{"compound": "low quartz (silicon dioxide)", "system": "nearest-neighbor As_Si–B_Si pair, charge -1, spin 1/2, about C1 symmetry, nucleus: O with 1 Si at 1.61 Å and 1 As at 1.75 Å, 1.75 Å from the atom with the most spin", "method": "HSE06", "remark": "this charge is never the stable one", "isotropic ¹⁷O hyperfine coupling a [MHz]": -24.1, "axial ¹⁷O hyperfine coupling b (A∥ = a + 2b) [MHz]": -7.22, "quadrupole coupling eQVzz/h of ¹⁷O [MHz]": -7.60, "field-gradient asymmetry η": 0.45, "net spin on the atom (in its Voronoi cell) [electrons]": 0.039, "net s spin on the atom (in its PAW sphere) [electrons]": 0.003}
{"compound": "monoclinic hafnium dioxide", "space_group": "P2_1/c, No. 14", "system": "V_Hf, charge +1, spin 1/2, about C1 symmetry, nucleus: O with 2 O at 1.41 to 1.43 Å and 1 Hf at 2.68 Å, part of the defect, 3.16 Å from the atom with the most spin", "method": "PBEsol on HSE06 geometries", "remark": "a lower, rearranged state exists; the state is in doubt", "isotropic ¹⁷O hyperfine coupling a [MHz]": -5.22, "axial ¹⁷O hyperfine coupling b (A∥ = a + 2b) [MHz]": -4.88, "quadrupole coupling eQVzz/h of ¹⁷O [MHz]": 20.2, "net spin on the atom (in its Voronoi cell) [electrons]": 0.028}